Calculated properties

[PET-OMAD-S (machine-learned potential)] In3AsS3 (Cm, monoclinic): atomic volume = 27.7 Å³/atom
[HSE06 hybrid DFT] TiTa2Al2 (P4/mbm): formation energy from the elements = -0.28 eV per atom
[DFT (PBEsol)] rubidium tin indium chloride RbSnInCl6 (P312, trigonal): formation energy from the elements = -1.34 eV per atom
[rev-vdW-DF2] SnPtS2TeSe (C2/m, monoclinic): theoretical electronic band gap = 0.45 eV
[r2SCAN meta-GGA] Be2CdZn2Te5 (I-4m2) (remark: without LO-TO splitting): highest phonon wavenumber at q = 0 (without LO–TO splitting) = 476 cm^-1
[SevenNet-0+D3(BJ) (machine-learned potential)] CaS2O6 (R3): atomic volume = 16.0 Å³/atom
[DFT (PBEsol)] HgCu2Bi (Pmmn): atomic volume = 19.2 Å³/atom
[DFT-LDA] silver cadmium tin sulfide Ag2CdSnS4 (I-42m, tetragonal) (remark: without LO-TO splitting): highest phonon wavenumber at q = 0 (without LO–TO splitting) = 330 cm^-1
[r2SCAN+rVV10] molybdenum(VI) oxide-II, -0.75% uniaxial strain along [001]: longest O–neighbour distance in the first coordination sphere = 1.939 Å, ⟨ε_⊥⟩ = 0.083 %
[PET-OMat-S (machine-learned potential)] chromium silver telluride CrAgTe4 (P2/m, monoclinic) (remark: not the ground state; without LO-TO splitting): highest phonon wavenumber at q = 0 (without LO–TO splitting) = 228 cm^-1
[rVV10] C4BiSbO6 (Cm, monoclinic): directionally averaged hole effective mass (harmonic mean) = 0.695 m0, isotropic shear modulus μ (Hill approximation) = 19.68 GPa, polycrystalline Young's modulus (Hill) = 51.35 GPa, highest phonon frequency at q = 0 for the cell used in the calculation = 1735 cm^-1, alloy formation enthalpy from the C2/m parent compounds C2BiO3 and C2SbO3 = 0.188 meV/atom, Poisson's ratio ν_H in the Hill approximation = 0.304
[DD-r2SCANH] Ag2GeCdCl6 (R3): theoretical direct band gap = 4.793 eV